r2SCAN meta-GGA gives a free-standing 1.69 nm thick (110) film of Al2Sc [Fd-3m] (13 atomic layers, both faces Al-terminated, 300 K, current along [1-10]) (remark: not checked against measurements) a ballistic conductance per unit width for a Fermi level shift of -0.2 eV of 11.6 G₀/nm, a ballistic conductance per unit width for a Fermi level shift of -0.1 eV of 10.3 G₀/nm, a ballistic conductance per unit width for a Fermi level shift of +0.1 eV of 8.94 G₀/nm and a ballistic conductance per unit width for a Fermi level shift of +0.2 eV of 8.52 G₀/nm.
DD-PBE0 predicts that oxygen vacancy (V_O) in amorphous tin zinc oxide with Sn:Zn = 1:1 (mean over sites, Fermi level at the conduction band minimum, against ½O2) (remark: a learned potential made the glass; not checked against measurements; some of its traps are shallow in r2SCAN, and may ionise in a larger cell) has a defect formation energy E^f[X^q] for q = 0 of 3.16 eV.
DD-PBE0 on HSE06 geometries gives a complex of manganese incorporated on the gallium sublattice and a fluorine interstitial in GaN (charge +1, spin 1, about Cs symmetry, nucleus: N with 1 Mn at 1.91 Å and 3 Ga at 1.94 to 2.06 Å, 1.91 Å from the atom with the most spin) (remark: may be spin-contaminated) a ¹⁴N isotropic hyperfine coupling constant of -3.07 MHz, a dipolar hyperfine coupling T of ¹⁴N (A∥ = A_iso + 2T) of -4.16 MHz, a CQ(¹⁴N) of 2.28 MHz and a Voronoi spin population of the atom of -0.159 electrons.
rev-vdW-DF2 gives the reaction 1/3 AlH3(N(CH3)3)(g) + 1/4 [CuCl]4(g) → Cu(s) + 1/3 AlCl3(g) + 1/3 N(CH3)3(g) + 1/2 H2(g) (remark: this method missed its lab check, putting depositions too far uphill) an electronic energy of reaction of -1.13 eV, a Gibbs reaction energy at 200 °C, all gases at 1 bar each of -1.43 eV, a Gibbs reaction energy at 300 °C, all gases at 1 bar each of -1.49 eV and a Gibbs reaction energy at 400 °C, all gases at 1 bar each of -1.55 eV.
RPBE on r2SCAN geometries gives Mg migration by the vacancy mechanism in Ta2N [P-31m] (on Ta's site, paired with a vacancy of Ta) (remark: not checked against measurements; activation energies built on it missed their lab check) a barrier to migration parallel to the (001) plane of 3.61 eV, an upper bound on the migration barrier for three-dimensional diffusion of 4.16 eV and a highest saddle-point energy for solute jumps, relative to the most stable solute–vacancy pair of 1.50 eV.
HISS predicts that Hf on Al's site near the interface of amorphous HfO2 on amorphous Al2O3 (0.4 Å into the amorphous Al2O3 from interface 1, at a site bonded to 5 O, Fermi level at the VBM of amorphous HfO2, against hcp Hf and fcc Al) (remark: one site in one model; not converged with the cell's size; a hybrid's energy for a metal is a doubtful reference; not checked against measurements) has an E^f (q = +1) of -3.82 eV, an E^f (q = 0) of 1.22 eV and an E^f (q = -1) of 6.37 eV.
G₀W₀@r2SCAN + r2SCAN relaxation energies gives Mg on Si's site in ZrSiO4 [I41/amd] (remark: the host's gap may be too narrow; the carriers probably lie mostly on the host's atoms; not converged with the cell's size; not checked against measurements) a double donor level (2+/+) above Ev of 1.54 eV.
HISS predicts that an O vacancy near the interface of SiO2 on Si3N4 (model 2) (2.2 Å into the amorphous SiO2 from interface 1, at a site bonded to 2 Si) (remark: one site in one model; shallow levels aren't counted) has a stable charge state at the VBM of amorphous Si3N4 of 2 e and a defect charge state with the Fermi level at the conduction band edge of amorphous Si3N4 of -1 e.